Computed values

compound & space group & method & remark & bulk over shear modulus & longitudinal sound speed [km/s] & transverse sound speed [km/s] & mean sound speed [km/s] & Debye temperature [K] & minimum lattice thermal conductivity [W/(m K)] \\
\hline
C₁₄H₁₆N₂S₄ & C2/c, no. 15 & r²SCAN+rVV10 & - & 2.18 & 3.56 & 1.90 & 2.12 & 291 & 0.87 \\
CaHfPd6 & P4/mmm & r²SCAN & metallic, and in good metals electrons carry most of the heat & 2.42 & 4.45 & 2.29 & 2.57 & 301 & 0.78 \\